Simulation summary

The Al_Si–V_C center in 4H-SiC (space group P6₃mc, hexagonal) (4H polytype, charge -2, Cs symmetry, atom: the defect's Al, with 3 C and 1 Si as neighbours) was studied in r2SCAN, where its largest wavenumber from the one-atom partial Hessian (rest of the lattice frozen) equals 369 cm^-1, its Einstein wavenumber along the intermediate principal axis (all other atoms fixed) equals 346 cm^-1 and its Einstein wavenumber along the softest principal axis (all other atoms fixed) equals 286 cm^-1.